DFT results

With r2SCAN, we obtain for the (010) facet of orthorhombic intermetallic IrSn<sub>4</sub> (Ccce, orthorhombic) (terminated by 2 Sn, with Ir beneath) a surface energy γ of 0.7 J/m².
Calculations on the (100) facet of orthorhombic intermetallic MnSn<sub>3</sub> (Cmce, orthorhombic) (terminated by 2 Sn, with Mn beneath) with r2SCAN yield a surface energy γ of 0.5 J/m².
Calculations on the (101) facet of tetragonal dysprosium scandium antimonide DyScSb (P4/nmm, tetragonal) (Sb-terminated, with Sc beneath) with r2SCAN+rVV10 yield a surface energy γ of 1.5 J/m².
Calculations on the (0001) surface of NiAs-type TiSb (P63/mmc) (ending in half a plane of Ti over Sb) with r2SCAN yield a surface energy γ of 1.6 J/m².
Calculations on the (103) facet of tetragonal intermetallic Ti<sub>2</sub>V<sub>2</sub>Ru (I4/mmm, tetragonal) (V-terminated, with Ti beneath) with r2SCAN yield a surface energy γ of 2.5 J/m².
Calculations on the (10-1) facet of monoclinic scandium hafnium phosphide Sc<sub>2</sub>HfP<sub>3</sub> (C2/m, monoclinic) (Sc<sub>2</sub>HfP<sub>3</sub>-terminated, with Sc<sub>2</sub>HfP<sub>3</sub> beneath) with r2SCAN yield a surface energy γ of 0.8 J/m².
Calculations on the (001) facet of monoclinic barium chromium oxide Ba<sub>2</sub>CrO<sub>4</sub> (P2<sub>1</sub>/c, monoclinic) (Ba-terminated, with O, pattern: 2 of 2 that end so beneath) with r2SCAN+U yield a surface energy γ of 0.6 J/m².
With r2SCAN, we obtain for the (100) facet of inverse spinel copper(II) gallate (Imma, orthorhombic) (terminated by half a layer of CuO<sub>2</sub>, with Ga<sub>2</sub>O<sub>2</sub> beneath) a surface energy γ of 1.2 J/m².